Calculated properties

crystal & case & method & near-Fermi-level density of states (DOS, window half-width ≈ 0.2 eV) [states/eV per atom] \\
\hline
alpha-Pt₂Si & (100) surface, 4.0 Å thick film & PBE & 0.474 \\